Relaxed structures from a DFT study of N on O's site in amorphous Ga-Zn oxide (Ga:Zn = 1:1)

They can include metastable forms and reference structures, such as a clean host or a free molecule. Learned potentials proposed many of the starting structures, and made any amorphous part.

A periodic cell (Ga36NO89Zn36, charge +1), relaxed in r2SCAN:
162
Lattice="12.5286 0 0 0 12.5286 0 0 0 12.5286" pbc="T T T"
Ga 11.728 6.28 0.054
O 2.325 2.656 0.227
O 8.948 9.954 0.156
Zn 8.936 4.358 0.309
Ga 2.949 7.282 0.295
O 4.358 0.543 0.455
O 7.426 1.034 0.543
Ga 11.755 3.08 0.545
O 3.206 5.43 0.611
O 9.903 2.666 0.663
O 4.294 8.509 0.721
O 5.31 3.618 1.041
O 12.507 4.854 0.994
O 11.507 7.912 0.953
O 12.412 10.49 1.02
Ga 6.752 6.438 1.468
Zn 9.694 7.221 1.581
Ga 0.544 8.731 1.582
Ga 7.831 9.73 1.603
Zn 6.247 2.177 1.815
O 7.815 4.985 1.79
O 7.839 7.861 1.756
Zn 9.066 1.315 1.904
O 12.359 2.005 1.888
Zn 12.055 12.244 1.899
Ga 4.209 4.653 2.149
O 6.085 10.256 2.092
O 10.102 12.301 2.102
Zn 1.728 2.338 2.244
O 1.803 7.125 2.165
Ga 4.33 9.648 2.153
Zn 4.115 0.147 2.428
Ga 1.19 5.388 2.365
O 3.161 11.005 2.368
O 5.243 6.283 2.527
O 2.485 4.156 2.771
O 5.931 0.629 2.995
O 7.897 2.434 3.053
O 8.551 10.177 3.227
O 3.055 1.475 3.31
O 10.215 4.267 3.328
Ga 8.403 4.219 3.357
O 0.693 9.143 3.42
Zn 11.197 2.669 3.472
O 10.288 7.452 3.502
O 0.561 12.299 3.506
O 5.085 3.761 3.659
Zn 6.555 11.192 3.726
O 3.933 8.715 3.776
Zn 1.779 10.877 3.761
Ga 9.643 11.683 3.801
Ga 5.294 7.476 3.931
O 0.411 5.417 4.061
Zn 2.044 7.856 4.054
Zn 8.649 8.41 4.145
Zn 11.011 5.807 4.346
Ga 6.971 1.406 4.399
Zn 11.498 8.858 4.353
O 10.552 0.987 4.506
Ga 3.877 2.563 4.489
O 0.288 2.543 4.596
O 6.72 8.337 4.555
O 7.988 12.33 4.633
O 7.567 5.207 4.663
O 10.717 10.573 4.814
Ga 12.408 0.751 4.851
Ga 5.797 4.829 4.971
Ga 1.134 4.077 5.142
O 4.679 6.297 5.21
O 5.261 1.697 5.438
O 5.55 11.206 5.422
O 2.892 3.697 5.515
Zn 4.215 9.827 5.552
O 2.438 10.556 5.57
O 7.767 2.35 5.861
O 2.188 7.547 5.981
O 8.932 7.908 6.044
Zn 9.512 1.564 6.121
O 10.435 5.257 6.138
Zn 8.623 5.866 6.239
O 11.906 7.947 6.156
Zn 4.532 0.048 6.29
Zn 6.936 8.193 6.489
Zn 7.418 11.695 6.468
O 12.505 12.472 6.521
O 5.575 4.122 6.619
Zn 10.826 11.21 6.592
Ga 3.799 7.019 6.675
O 2.758 0.538 6.752
O 0.792 4.41 6.941
Ga 1.609 11.489 6.936
Ga 6.272 2.396 6.977
O 4.786 8.541 6.991
Ga 10.376 8.053 7.141
Ga 0.922 8.289 7.143
O 10.829 2.51 7.172
Ga 11.475 4.224 7.22
O 9.298 12.353 7.156
Zn 2.884 4.091 7.389
O 7.146 6.385 7.437
O 7.177 9.947 7.461
O 6.307 0.565 7.583
O 0.558 10.045 7.583
Zn 11.915 1.198 7.961
O 3.876 5.755 8.041
O 10.332 9.796 7.963
Ga 5.847 5.187 8.142
O 3.709 2.622 8.335
Ga 2.42 1.282 8.454
O 9.941 6.876 8.483
Zn 5.487 9.401 8.586
Ga 8.609 9.985 8.616
O 6.31 3.247 8.752
O 1.327 7.622 8.82
O 1.834 11.975 8.829
Zn 9.498 0.291 9.043
O 0.823 2.064 9.015
O 4.859 11.225 8.972
O 11.532 4.542 9.088
Zn 12.019 10.584 9.122
Ga 6.383 12.264 9.241
Zn 8.037 6.921 9.382
O 11.418 12.443 9.412
Zn 2.448 6.229 9.499
O 8.048 11.507 9.626
Zn 7.871 3.035 9.722
Ga 4.814 2.365 9.806
O 6.341 5.853 9.801
Ga 10.9 6.127 9.814
Ga 0.359 3.633 9.947
O 8.346 8.739 9.896
Ga 3.293 11.596 9.857
O 9.242 1.858 10.047
O 3.402 0.979 10.297
O 1.897 4.532 10.342
O 5.612 8.705 10.367
O 6.08 1.089 10.492
Zn 0.728 8.262 10.586
Zn 12.508 0.835 10.724
Ga 5.303 6.979 10.823
O 12.333 6.54 10.887
O 12.136 9.841 10.88
O 4.548 3.774 10.968
O 9.489 6.253 11.02
O 3.482 6.923 10.991
Zn 7.67 9.95 11.203
O 2.967 10.54 11.248
O 12.132 2.704 11.342
O 7.615 3.627 11.567
Zn 4.64 9.745 11.732
Zn 8.688 1.774 11.826
Ga 2.908 4.139 11.85
O 6.156 10.987 11.781
O 1.172 0.126 12.038
Ga 5.997 4.318 12.002
Zn 1.172 10.675 12.022
Ga 2.786 1.006 12.11
Ga 6.002 0.2 12.219
O 6.063 6.153 12.329
N 9.883 5.931 12.433
O 1.498 8.404 12.467
Zn 10.864 9.765 12.456

A periodic cell (Ga36NO89Zn36, charge +1), relaxed in HSE06:
162
Lattice="12.5286 0 0 0 12.5286 0 0 0 12.5286" pbc="T T T"
Ga 11.732 6.281 0.055
O 2.338 2.656 0.208
O 8.957 9.962 0.172
Zn 8.937 4.363 0.322
Ga 2.955 7.279 0.288
O 4.359 0.544 0.442
O 7.418 1.038 0.529
Ga 11.753 3.085 0.548
O 3.215 5.434 0.605
O 9.905 2.664 0.661
O 4.284 8.514 0.718
O 5.317 3.625 1.046
O 12.503 4.86 0.998
O 11.51 7.908 0.953
O 12.421 10.479 1.02
Ga 6.756 6.438 1.464
Zn 9.696 7.214 1.579
Ga 0.548 8.719 1.581
Ga 7.836 9.722 1.612
O 7.844 7.857 1.736
Zn 6.25 2.174 1.811
O 7.826 4.997 1.801
Zn 9.048 1.308 1.887
O 12.364 2.033 1.895
Zn 12.035 12.205 1.928
Ga 4.212 4.662 2.142
O 6.09 10.243 2.092
O 10.091 12.302 2.118
Zn 1.742 2.353 2.215
O 1.792 7.116 2.172
Ga 4.338 9.643 2.152
Zn 4.112 0.152 2.415
Ga 1.183 5.385 2.374
O 3.18 10.999 2.381
O 5.251 6.285 2.522
O 2.49 4.165 2.751
O 5.928 0.63 2.996
O 7.89 2.432 3.053
O 8.542 10.175 3.234
O 3.056 1.483 3.294
O 10.202 4.254 3.348
Ga 8.397 4.211 3.361
O 0.697 9.141 3.413
Zn 11.211 2.671 3.481
O 10.294 7.449 3.506
O 0.553 12.291 3.516
O 5.076 3.773 3.658
Zn 6.549 11.2 3.719
O 3.946 8.707 3.772
Zn 1.785 10.879 3.762
Ga 9.631 11.681 3.81
Ga 5.297 7.467 3.93
O 0.404 5.386 4.062
Zn 2.053 7.864 4.051
Zn 8.659 8.409 4.152
Ga 6.966 1.405 4.397
Zn 11.006 5.795 4.351
Zn 11.508 8.858 4.361
O 10.548 0.981 4.511
Ga 3.875 2.568 4.471
O 0.277 2.527 4.626
O 6.73 8.306 4.55
O 7.982 12.332 4.63
O 7.56 5.184 4.672
O 10.706 10.569 4.812
Ga 12.396 0.74 4.855
Ga 5.791 4.824 4.976
Ga 1.122 4.059 5.154
O 4.68 6.295 5.208
O 5.256 1.708 5.428
O 5.542 11.211 5.415
O 2.883 3.69 5.498
Zn 4.213 9.827 5.548
O 2.443 10.571 5.575
O 7.758 2.34 5.862
O 2.192 7.559 5.985
Zn 9.511 1.562 6.127
O 8.938 7.905 6.053
O 10.437 5.261 6.155
Zn 8.62 5.867 6.235
O 11.908 7.96 6.174
Zn 4.529 0.062 6.282
Zn 6.939 8.191 6.484
Zn 7.405 11.7 6.466
O 12.501 12.464 6.523
O 5.569 4.122 6.622
Zn 10.81 11.209 6.588
Ga 3.801 7.024 6.667
O 2.756 0.537 6.767
O 0.786 4.395 6.944
Ga 1.607 11.492 6.941
Ga 6.269 2.397 6.972
O 4.787 8.539 6.983
O 10.821 2.512 7.187
Ga 11.473 4.219 7.227
Ga 10.377 8.051 7.151
Ga 0.927 8.293 7.153
O 9.288 12.351 7.157
Zn 2.918 4.084 7.366
O 7.146 6.383 7.442
O 7.176 9.945 7.456
O 6.292 0.569 7.582
O 0.573 10.044 7.596
Zn 11.926 1.2 7.955
O 3.879 5.759 8.027
O 10.323 9.797 7.965
Ga 5.848 5.191 8.139
O 3.703 2.62 8.345
Ga 2.421 1.28 8.463
O 9.948 6.888 8.501
Zn 5.482 9.405 8.581
Ga 8.602 9.987 8.609
O 6.31 3.248 8.743
O 1.332 7.621 8.823
O 1.839 11.976 8.831
Zn 9.496 0.29 9.047
O 0.826 2.064 9.024
O 4.858 11.225 8.979
O 11.536 4.544 9.092
Zn 12.018 10.593 9.124
Ga 6.375 12.268 9.235
Zn 8.038 6.932 9.383
O 11.414 12.451 9.411
Zn 2.456 6.228 9.494
O 8.038 11.509 9.615
Zn 7.871 3.076 9.725
Ga 4.819 2.368 9.801
O 6.34 5.853 9.796
Ga 10.9 6.122 9.82
Ga 0.362 3.635 9.949
O 8.328 8.753 9.893
Ga 3.292 11.595 9.855
O 9.211 1.859 10.035
O 3.407 0.975 10.288
O 1.895 4.535 10.347
O 5.59 8.691 10.353
O 6.07 1.086 10.484
Zn 0.728 8.257 10.591
Zn 12.512 0.849 10.718
Ga 5.304 6.973 10.821
O 12.325 6.542 10.889
O 12.145 9.84 10.877
O 4.553 3.765 10.974
O 9.504 6.241 11.036
O 3.488 6.909 10.992
Zn 7.701 9.985 11.21
O 2.972 10.544 11.245
O 12.133 2.716 11.347
O 7.614 3.641 11.572
Zn 4.646 9.742 11.719
Zn 8.686 1.796 11.82
Ga 2.913 4.145 11.845
O 6.161 10.99 11.778
O 1.184 0.131 12.019
Ga 5.994 4.319 12.007
Zn 1.174 10.682 12.02
Ga 2.792 1.007 12.094
Ga 5.999 0.2 12.207
O 6.067 6.151 12.326
N 9.893 5.929 12.42
O 1.5 8.39 12.473
Zn 10.877 9.753 12.456

A periodic cell (Ga36NO89Zn36, net moment 1 μB), relaxed in r2SCAN:
162
Lattice="12.5286 0 0 0 12.5286 0 0 0 12.5286" pbc="T T T"
Ga 11.937 6.239 0.001
O 8.83 10.044 0.039
Zn 9.105 4.473 0.109
O 2.337 2.55 0.275
Ga 2.827 7.349 0.434
O 1.579 8.761 0.386
O 4.336 0.508 0.5
O 7.367 1.055 0.489
Ga 11.802 3.032 0.583
O 3.363 5.408 0.577
O 9.965 2.865 0.745
O 4.352 8.459 0.775
O 12.083 10.499 1.026
O 5.604 3.832 1.081
O 12.526 4.768 1.057
O 11.413 7.631 1.122
Ga 6.9 6.47 1.442
Ga 0.268 8.847 1.637
Ga 7.885 9.769 1.603
Zn 9.052 1.423 1.681
O 7.967 7.921 1.658
Zn 6.27 2.231 1.784
O 8.397 5.354 1.772
O 12.386 1.911 1.908
Zn 11.992 12.291 1.876
Zn 9.734 7.167 2.031
Ga 4.293 4.696 2.135
O 6.135 10.287 2.104
O 10.028 12.402 2.084
O 1.942 6.944 2.205
Ga 4.379 9.652 2.152
Zn 1.764 2.269 2.302
Ga 1.21 5.285 2.431
O 3.24 11.018 2.435
Zn 4.16 0.168 2.487
O 5.458 6.268 2.564
O 2.562 4.086 2.747
O 5.987 0.701 2.962
O 7.934 2.554 3.002
O 8.619 10.19 3.23
O 3.075 1.431 3.414
Ga 8.546 4.291 3.353
O 0.693 9.102 3.43
Zn 11.233 2.644 3.477
O 0.507 12.201 3.496
O 5.11 3.774 3.664
O 10.324 4.277 3.651
Zn 1.81 10.856 3.744
Zn 6.564 11.252 3.717
O 10.32 7.501 3.831
O 4.03 8.701 3.772
Ga 9.643 11.761 3.786
Ga 5.419 7.494 3.945
Zn 2.123 7.81 3.964
O 0.459 5.361 4.134
Ga 7.026 1.487 4.369
Zn 8.774 8.588 4.447
O 10.584 0.974 4.521
Ga 3.926 2.579 4.528
Zn 11.588 8.948 4.493
O 0.376 2.475 4.554
Zn 11.119 5.857 4.626
O 6.839 8.351 4.613
O 7.986 12.373 4.618
O 7.644 5.226 4.678
Ga 12.437 0.706 4.844
O 10.646 10.594 4.847
Ga 5.865 4.836 4.972
Ga 1.175 3.998 5.184
O 4.748 6.309 5.191
O 5.327 1.684 5.433
O 5.561 11.198 5.403
Zn 4.21 9.826 5.534
O 2.928 3.671 5.581
O 2.436 10.555 5.56
O 7.818 2.378 5.861
O 2.239 7.554 5.89
Zn 9.547 1.582 6.129
O 11.953 7.945 6.161
Zn 4.578 0.054 6.294
Zn 8.567 5.835 6.417
O 8.96 7.879 6.398
O 10.483 5.465 6.45
Zn 6.863 8.2 6.544
Zn 7.436 11.704 6.46
O 12.524 12.478 6.534
O 5.62 4.066 6.586
Zn 10.812 11.233 6.618
Ga 3.801 6.977 6.661
O 2.809 0.506 6.8
Ga 1.627 11.486 6.943
Ga 6.342 2.38 7.011
O 0.811 4.353 6.966
O 4.739 8.547 6.986
Ga 1.002 8.287 7.082
O 9.29 12.38 7.143
O 10.873 2.535 7.154
Ga 11.52 4.234 7.322
Ga 10.539 7.977 7.333
O 6.887 6.398 7.404
Zn 2.812 4.093 7.488
O 0.562 10.04 7.545
O 7.155 9.96 7.47
O 6.336 0.54 7.594
Zn 11.935 1.214 7.973
O 3.832 5.716 7.997
O 10.353 9.838 7.983
Ga 5.669 5.1 8.145
O 3.739 2.613 8.379
Ga 2.47 1.257 8.498
Zn 5.425 9.381 8.582
Ga 8.616 9.879 8.589
O 1.386 7.634 8.728
O 6.352 3.217 8.783
O 1.821 11.943 8.846
O 4.867 11.211 8.945
Zn 9.457 0.295 9.037
O 0.859 2.016 9.034
O 8.873 5.294 8.971
O 10.968 7.332 9.002
Zn 12.039 10.635 9.083
O 11.668 4.494 9.178
Zn 7.678 6.833 9.235
Ga 6.421 12.207 9.237
O 11.389 12.466 9.416
Zn 8.21 3.593 9.475
O 8.064 11.398 9.631
Ga 4.912 2.335 9.805
Ga 10.453 5.762 9.773
O 8.341 8.527 9.8
Ga 3.303 11.555 9.841
O 9.036 1.917 9.864
O 6.042 5.758 9.854
Zn 2.108 6.33 9.907
Ga 0.448 3.547 10.032
Zn 12.51 8.083 10.059
O 3.425 0.921 10.316
O 2.011 4.408 10.382
O 5.664 8.685 10.368
O 6.109 0.995 10.534
Zn 12.523 0.739 10.759
O 12.048 9.819 10.845
Ga 5.183 7.006 10.905
O 4.599 3.607 11.095
O 3.397 7.109 11.131
Zn 7.541 9.762 11.114
O 0.554 6.656 11.235
O 2.993 10.512 11.227
Zn 8.114 1.781 11.447
O 12.188 2.601 11.39
O 7.687 3.749 11.493
N 10.338 5.613 11.677
Zn 4.59 9.669 11.764
O 6.111 10.905 11.786
Ga 2.963 4.042 11.931
Ga 6.053 4.424 11.885
Zn 1.169 10.464 11.985
Ga 2.761 0.896 12.118
O 1.166 12.495 12.057
Ga 5.944 0.088 12.267
O 6.228 6.246 12.293
Zn 10.694 9.998 12.295

A periodic cell (Ga36NO89Zn36, net moment 1 μB), relaxed in HSE06:
162
Lattice="12.5286 0 0 0 12.5286 0 0 0 12.5286" pbc="T T T"
Ga 11.937 6.237 0.012
O 8.833 10.048 0.048
Zn 9.094 4.46 0.115
O 2.35 2.544 0.261
Ga 2.838 7.352 0.449
O 1.578 8.75 0.394
O 4.331 0.497 0.489
O 7.356 1.047 0.481
Ga 11.802 3.035 0.589
O 3.365 5.405 0.577
O 9.971 2.858 0.745
O 4.348 8.472 0.78
O 12.085 10.497 1.028
O 5.592 3.82 1.08
O 0 4.771 1.062
O 11.419 7.626 1.129
Ga 6.903 6.472 1.433
O 7.972 7.918 1.64
Ga 0.267 8.849 1.635
Ga 7.888 9.764 1.608
Zn 9.046 1.415 1.667
Zn 6.278 2.226 1.784
O 8.387 5.352 1.772
O 12.394 1.924 1.912
Zn 11.985 12.283 1.896
Zn 9.736 7.172 2.037
Ga 4.297 4.701 2.13
O 6.142 10.28 2.106
O 10.027 12.405 2.099
O 1.957 6.935 2.212
Ga 4.389 9.652 2.159
Zn 1.78 2.281 2.275
Ga 1.216 5.284 2.435
Zn 4.155 0.173 2.476
O 3.256 11.013 2.453
O 5.466 6.272 2.555
O 2.568 4.089 2.734
O 5.984 0.7 2.968
O 7.93 2.55 3.002
O 8.616 10.189 3.229
Ga 8.541 4.286 3.346
O 3.08 1.442 3.401
O 0.693 9.099 3.424
Zn 11.243 2.643 3.489
O 0.502 12.197 3.509
O 10.315 4.269 3.635
O 5.109 3.786 3.662
Zn 1.814 10.86 3.749
Zn 6.56 11.262 3.714
O 10.322 7.498 3.834
O 4.045 8.696 3.771
Ga 9.636 11.757 3.792
Ga 5.426 7.487 3.941
Zn 2.132 7.82 3.963
O 0.459 5.338 4.129
Ga 7.027 1.485 4.369
O 10.582 0.968 4.528
Ga 3.928 2.588 4.512
Zn 8.781 8.593 4.453
Zn 11.596 8.942 4.5
O 0.364 2.464 4.581
Zn 11.115 5.838 4.617
O 6.85 8.328 4.608
O 7.985 12.373 4.616
O 7.644 5.209 4.676
O 10.633 10.584 4.846
Ga 12.429 0.7 4.851
Ga 5.868 4.834 4.973
Ga 1.172 3.986 5.187
O 4.758 6.309 5.187
O 5.325 1.696 5.426
O 5.555 11.205 5.399
Zn 4.212 9.825 5.533
O 2.925 3.666 5.566
O 2.443 10.569 5.566
O 7.813 2.365 5.862
O 2.245 7.566 5.896
Zn 9.548 1.581 6.138
O 11.957 7.961 6.18
Zn 4.575 0.071 6.285
O 10.488 5.441 6.44
Zn 8.577 5.84 6.407
O 8.971 7.881 6.406
Zn 6.867 8.197 6.539
Zn 7.423 11.712 6.462
O 12.52 12.469 6.536
O 5.63 4.069 6.585
Zn 10.794 11.237 6.611
Ga 3.809 6.982 6.65
O 2.806 0.505 6.814
Ga 1.627 11.488 6.948
Ga 6.34 2.382 7.005
O 0.813 4.338 6.964
O 4.746 8.544 6.982
Ga 1.008 8.289 7.094
O 9.28 12.38 7.147
O 10.875 2.532 7.168
Ga 11.525 4.226 7.324
Ga 10.542 7.997 7.342
O 6.899 6.397 7.404
Zn 2.829 4.095 7.47
O 7.156 9.958 7.466
O 6.32 0.546 7.594
O 0.58 10.04 7.561
Zn 11.95 1.213 7.972
O 3.847 5.716 7.972
O 10.346 9.848 7.988
Ga 5.675 5.11 8.136
O 3.729 2.615 8.388
Ga 2.471 1.257 8.506
Zn 5.425 9.385 8.58
Ga 8.608 9.884 8.585
O 1.378 7.629 8.733
O 6.346 3.218 8.774
O 1.824 11.947 8.846
Zn 9.457 0.292 9.043
O 0.864 2.018 9.046
O 8.88 5.294 8.99
O 10.952 7.335 9.004
O 4.865 11.211 8.952
Zn 12.045 10.651 9.086
O 11.677 4.497 9.177
Zn 7.683 6.829 9.239
Ga 6.41 12.212 9.232
O 11.387 12.476 9.419
Zn 8.201 3.595 9.476
O 8.05 11.402 9.621
Ga 4.913 2.346 9.798
O 6.038 5.764 9.846
Ga 10.463 5.759 9.771
O 8.328 8.54 9.794
Ga 3.3 11.555 9.838
O 9.015 1.912 9.857
Zn 2.09 6.346 9.943
Ga 0.449 3.551 10.036
Zn 12.495 8.081 10.055
O 3.428 0.916 10.309
O 2.002 4.416 10.398
O 5.653 8.674 10.361
O 6.097 0.995 10.529
Zn 12.525 0.758 10.759
O 12.049 9.823 10.84
Ga 5.181 6.999 10.9
O 4.6 3.609 11.093
O 3.401 7.106 11.149
Zn 7.552 9.779 11.116
O 0.527 6.658 11.233
O 2.994 10.509 11.217
Zn 8.084 1.787 11.434
O 12.192 2.615 11.398
O 7.674 3.75 11.497
N 10.343 5.608 11.679
Zn 4.589 9.662 11.751
O 6.109 10.905 11.783
Ga 2.966 4.043 11.931
Ga 6.045 4.42 11.896
Zn 1.174 10.457 11.98
O 1.175 12.495 12.041
Ga 2.764 0.892 12.104
Ga 5.936 0.084 12.258
O 6.222 6.238 12.291
Zn 10.699 10.008 12.292

A periodic cell (Ga36O90Zn36), relaxed in r2SCAN:
162
Lattice="12.5286 0 0 0 12.5286 0 0 0 12.5286" pbc="T T T"
Ga 11.904 6.225 0.003
O 8.837 10.063 0.049
Zn 9.097 4.468 0.105
O 2.349 2.545 0.285
O 1.525 8.671 0.327
O 4.34 0.5 0.503
O 7.374 1.049 0.491
Ga 2.851 7.336 0.466
Ga 11.811 3.034 0.578
O 3.367 5.398 0.588
O 9.98 2.876 0.753
O 4.343 8.472 0.788
O 12.107 10.486 1.025
O 5.618 3.84 1.087
O 12.526 4.779 1.056
O 11.408 7.61 1.129
Ga 6.897 6.479 1.437
Ga 0.268 8.822 1.634
Ga 7.889 9.779 1.608
Zn 9.07 1.425 1.676
O 7.956 7.933 1.663
Zn 6.279 2.232 1.778
O 8.413 5.377 1.764
O 12.393 1.917 1.909
Zn 12.007 12.288 1.871
Zn 9.722 7.158 2.029
Ga 4.297 4.689 2.142
O 6.138 10.303 2.104
O 10.042 12.399 2.077
O 1.969 6.939 2.227
Ga 4.389 9.662 2.168
Zn 1.767 2.269 2.312
Ga 1.212 5.287 2.439
O 3.236 11.02 2.432
Zn 4.162 0.171 2.49
O 5.461 6.269 2.566
O 2.561 4.084 2.755
O 5.991 0.707 2.964
O 7.942 2.559 2.995
O 8.619 10.201 3.235
Ga 8.553 4.297 3.341
O 3.077 1.428 3.425
O 0.697 9.096 3.422
Zn 11.241 2.655 3.473
O 0.514 12.204 3.495
O 5.107 3.77 3.67
O 10.326 4.286 3.66
Zn 1.811 10.855 3.747
Zn 6.574 11.263 3.72
O 10.319 7.504 3.828
O 4.04 8.705 3.78
Ga 9.654 11.769 3.786
Ga 5.426 7.493 3.95
Zn 2.132 7.816 3.979
O 0.46 5.366 4.14
Ga 7.032 1.495 4.368
Zn 8.775 8.597 4.443
O 10.59 0.98 4.514
Ga 3.924 2.577 4.54
Zn 11.59 8.946 4.494
O 0.382 2.481 4.554
Zn 11.121 5.866 4.634
O 6.843 8.35 4.621
O 7.995 12.383 4.618
O 7.639 5.231 4.66
Ga 12.441 0.712 4.84
O 10.661 10.601 4.841
Ga 5.865 4.834 4.972
Ga 1.174 4.004 5.196
O 4.754 6.31 5.196
O 5.333 1.687 5.438
O 5.57 11.202 5.405
Zn 4.222 9.828 5.541
O 2.927 3.669 5.594
O 2.444 10.555 5.561
O 7.827 2.385 5.859
O 2.244 7.559 5.902
Zn 9.555 1.584 6.125
O 11.953 7.939 6.165
Zn 4.592 0.057 6.304
Zn 8.563 5.852 6.377
O 8.961 7.888 6.387
O 10.475 5.482 6.466
Zn 7.447 11.705 6.459
O 0.004 12.49 6.531
O 5.635 4.069 6.589
Zn 6.873 8.196 6.556
Zn 10.825 11.225 6.618
Ga 3.807 6.978 6.667
O 2.821 0.507 6.808
Ga 1.634 11.494 6.941
Ga 6.354 2.382 7.013
O 0.807 4.369 6.974
O 4.754 8.543 6.986
O 10.876 2.547 7.149
Ga 1 8.296 7.085
O 9.303 12.38 7.138
Ga 11.513 4.248 7.34
Ga 10.534 7.955 7.337
O 6.925 6.387 7.427
Zn 2.816 4.099 7.501
O 7.16 9.965 7.472
O 0.552 10.053 7.528
O 6.345 0.541 7.595
Zn 11.945 1.23 7.969
O 3.848 5.716 7.997
O 10.355 9.831 7.981
Ga 5.685 5.101 8.149
O 3.749 2.615 8.386
Ga 2.481 1.256 8.507
Zn 5.431 9.382 8.585
Ga 8.621 9.883 8.591
O 1.387 7.666 8.74
O 6.37 3.217 8.786
O 1.824 11.937 8.848
Zn 9.464 0.297 9.031
O 0.872 2.022 9.029
O 10.945 7.333 9.014
O 4.869 11.212 8.952
O 8.913 5.308 9.107
Zn 12.043 10.65 9.073
O 11.664 4.475 9.194
Ga 6.425 12.206 9.237
Zn 7.706 6.823 9.275
O 11.398 12.478 9.409
Zn 8.232 3.595 9.483
O 8.071 11.405 9.632
Ga 4.925 2.336 9.806
O 8.324 8.545 9.809
Ga 3.302 11.549 9.85
O 9.041 1.912 9.867
O 6.038 5.75 9.865
Ga 10.519 5.768 9.862
Zn 2.052 6.338 9.931
Ga 0.456 3.546 10.041
Zn 12.479 8.121 10.038
O 3.427 0.916 10.322
O 2.019 4.409 10.391
O 5.634 8.674 10.366
O 6.115 0.993 10.537
Zn 0.004 0.73 10.761
O 12.043 9.844 10.842
Ga 5.154 6.995 10.893
O 4.609 3.597 11.105
O 0.364 6.558 11.094
O 3.367 7.089 11.148
Zn 7.552 9.774 11.121
O 2.99 10.505 11.237
Zn 8.109 1.776 11.443
O 12.214 2.585 11.397
O 7.692 3.75 11.501
O 10.334 5.642 11.714
Zn 4.592 9.666 11.765
O 6.114 10.9 11.785
Ga 2.973 4.033 11.935
Ga 6.058 4.434 11.884
Zn 1.169 10.446 11.989
Ga 2.763 0.89 12.124
O 1.17 12.486 12.068
Ga 5.949 0.084 12.27
O 6.21 6.256 12.294
Zn 10.697 10.012 12.3
